First-principles data

With PBEsol, we obtain for cubic PdPtFe6 (Fm-3m, cubic) a c44 of 87.96 GPa, a highest spin moment of any atom of 2.621 Bohr magnetons, a magnetocrystalline anisotropy per atom (positive favours an easy axis over an easy plane) of 0.000 meV/atom, a magneto-crystalline anisotropy energy (MAE) per volume (positive values favour an easy axis) of 0.000 MJ/m³, an orbital magnetic moment of the most magnetic element of 0.072 Bohr magnetons and a νH of 0.383.
Calculations on tetragonal TlCsSe (P4/nmm, tetragonal) with SCAN yield a cell volume per atom of 38.6 A^3/atom.
Calculations on tetragonal CdPb4S4Te (I4/m, tetragonal) with r2SCAN yield a cell volume per atom of 27.2 A^3/atom.
Calculations on monoclinic Al8PtHgGd2Ge4 (C2/m, monoclinic) with SevenNet-l3i5 (machine-learned potential) yield a bulk modulus B0 of 82 GPa.
With HSE06, we obtain for rhombohedral AuBa2O2Br (R-3m, rhombohedral) a me* of 0.63 m_e.
Calculations on TiMoCo6 (P-6m2) (at 8 GPa) with r2SCAN yield a calculated energy gap of 0.00 eV.
With HSE06, we obtain for tetragonal CoCuC4N4Se4 (I-4, tetragonal) (remark: doubtful: it includes the strain energy of another functional's geometry) a formation energy of 0.27 eV atom⁻¹.
With r2SCAN, we obtain for tetragonal Pt2Pu2Ge (P4/mbm, tetragonal) (remark: not the ground state) a net spin moment of 2.03 μB per atom.
With PBEsol, we obtain for MgNiGa5 (P4/mmm) a density of electronic states g(E) within roughly 0.2 eV on either side of the Fermi level of 0.383 states/eV per atom, a Voigt–Reuss–Hill shear modulus of 13.52 GPa, an aggregate Young's modulus Y (VRH) of 38.28 GPa, a c11 of 124.8 GPa, a c12 of 54.75 GPa and a c13 of 56.85 GPa.
With BEEF-vdW, we obtain for monoclinic Co2Sc2Mg3 (C2/m, monoclinic) a density of electronic states g(E) within roughly 0.2 eV on either side of the Fermi level of 0.728 states/eV per atom.
Calculations on ullmannite-type BiIrSe (+1.6% uniaxial deformation along [111], cell otherwise fixed) with HSE06 yield a mean nearest-neighbour (NN) spacing of 2.604 Å, a d_min(Se–first shell) of 2.551 Å and a longest Se–neighbour distance in the first coordination sphere of 2.748 Å.
Calculations on Ti3NbSiC2 (Cmcm) with r2SCAN yield a cell volume per atom of 12.9 A^3/atom.